[r2SCAN] amorphous In-Zn-O with In:Zn = 5:1, O atom (bonded to 3 In and 1 Zn; 3.36 Å from the defect) at an O vacancy (charge +2; the missing O was bonded to 3 In; nearest metals In at 1.9 Å, In at 2.0 Å, In at 2.2 Å, In at 3.7 Å and In at 3.9 Å) (remark: such values missed their lab check; a learned potential made the glass): oxygen-17 quadrupolar coupling C_Q = -2.51 MHz, asymmetry parameter of the nuclear quadrupole interaction = 0.78
[LAK on r2SCAN geometries] amorphous In-Ga-Zn oxide (In:Ga:Zn = 1:1:2), O atom (bonded to 3 In and 1 Zn; 3.49 Å from the defect) at an O vacancy (charge +2; the missing O was bonded to 1 In and 2 Ga; nearest metals Ga at 1.8 Å, In at 2.4 Å, Ga at 2.7 Å, Ga at 3.2 Å and In at 3.6 Å) (remark: such values missed their lab check; a learned potential made the glass): oxygen-17 quadrupolar coupling C_Q = 1.69 MHz
[HSE06 on r2SCAN geometries] non-crystalline In–Ga–Zn oxide with [In]:[Ga]:[Zn] = 2:1:3, O atom (bonded to 1 In, 1 Ga and 2 Zn; 2.98 Å from the defect) at an O vacancy with one H 2.6 Å away (charge -1; as H on metal; the missing O was bonded to 3 In and 1 Zn; the metals nearest to the vacant site are In at 1.8 Å, Zn at 2.3 Å, In at 2.3 Å, In at 2.6 Å and Zn at 2.8 Å) (remark: such values missed their lab check; a learned potential made the glass; it may ionize in a larger cell; metals trap two of the electrons, and in HSE06 such forms are almost never as stable as charge +1; the sign means little, as η is near 1): oxygen-17 quadrupolar coupling C_Q = -2.26 MHz
[r2SCAN] amorphous In-Zn-O with In:Zn = 2:1, O atom (of a hydroxyl; neighbours In at 2.16 Å (which has 6 O), In at 2.17 Å (5 O), In at 2.33 Å (5 O); H at 0.990 Å; 0.99 Å from the defect) at interstitial H (charge +1; as a hydroxyl; nearest metals In at 2.6 Å, In at 2.6 Å, In at 2.7 Å, Zn at 2.8 Å and Zn at 2.9 Å) (remark: such values missed their lab check; a learned potential made the glass): oxygen-17 quadrupolar coupling C_Q = -5.28 MHz, asymmetry parameter of the nuclear quadrupole interaction = 0.38
[r2SCAN] amorphous In-Ga oxide (In:Ga = 1:2), O atom (bonded to 1 In and 2 Ga; 3.66 Å from the defect) at interstitial H (charge +1; as a hydroxyl; nearest metals Ga at 2.3 Å, In at 2.6 Å, In at 2.6 Å, Ga at 2.7 Å and Ga at 2.7 Å) (remark: such values missed their lab check; a learned potential made the glass): oxygen-17 quadrupolar coupling C_Q = 4.89 MHz, asymmetry parameter of the nuclear quadrupole interaction = 0.68
[HSE06 on r2SCAN geometries] amorphous Ga-Zn-O with Ga:Zn = 2:1, O atom (bonded to 3 Ga at 1.82 to 1.97 Å), defect-free, melt-quenched sample 8 (remark: such values missed their lab check; a learned potential made the glass): oxygen-17 quadrupolar coupling C_Q = 6.25 MHz
[r2SCAN] non-crystalline In–Ga–Zn oxide with [In]:[Ga]:[Zn] = 5:1:3, O atom (bonded to 2 In and 1 Ga at 1.85 to 2.20 Å), defect-free, melt-quenched sample 5 (remark: such values missed their lab check; a learned potential made the glass): oxygen-17 quadrupolar coupling C_Q = 4.33 MHz, asymmetry parameter of the nuclear quadrupole interaction = 0.51
[r2SCAN] amorphous In-Zn oxide (In:Zn = 1:5), O atom (bonded to 1 In and 3 Zn; 3.62 Å from the defect) at an O vacancy with one H 2.7 Å away (charge -1; as H on metal; the missing O was bonded to 4 Zn; the metals nearest to the vacant site are Zn at 1.6 Å, Zn at 1.7 Å, Zn at 1.7 Å, Zn at 2.8 Å and Zn at 3.1 Å) (remark: such values missed their lab check; a learned potential made the glass; metals trap two of the electrons, and in HSE06 such forms are almost never as stable as charge +1): oxygen-17 quadrupolar coupling C_Q = -2.59 MHz, asymmetry parameter of the nuclear quadrupole interaction = 0.58